Computed values

crystal & symmetry & case & method & remark & electron affinity (EA) [eV] \\
\hline
Cu$_{2}$MgSnTe$_{4}$ (copper magnesium tin telluride) & I$\bar{4}$ & (1 0 3) facet, Te-terminated, with Mg beneath, from the bulk band edges & r²SCAN+rVV10 & - & 4.52 \\
La2WO6 & Pmn21 & (110) surface, ending in O over 2 O, half a plane of W, La2O, 2 O, O and LaO2, from the bulk band edges & r²SCAN & - & 3.34 \\
Ba6SrZr(BO3)6 & R-3 & (10-11) surface, ending in Ba over 2 O, from the bulk band edges & HSE & - & -0.95 \\
SrGaSbO & P63mc & (10-10) surface, ending in half a plane of Ga2O2 over SrSb, from the bulk band edges & HSE & - & 2.22 \\
ordered InAs$_{0.75}$P$_{0.25}$ (1 0 0) surface & Pmm2 & In$_{2}$AsP-terminated, with In$_{2}$As$_{2}$ beneath, from the bulk band edges & r²SCAN+rVV10 & - & 4.80 \\
ErPS (0 0 1) surface & Pnma & terminated by 2 S, with Er beneath, from the bulk band edges & r²SCAN & 4f levels left out & 5.34 \\
Ag$_{2}$InGaO$_{4}$ (silver indium gallium oxide) & P$\bar{3}$m1 & (10$\bar{1}$0) facet, AgO$_{2}$-terminated, with InGa beneath, from the bulk band edges & r²SCAN & - & 4.98 \\
MgF2 & Pbcn & (001) surface, ending in F over Mg, from the bulk band edges & r²SCAN & - & 1.53 \\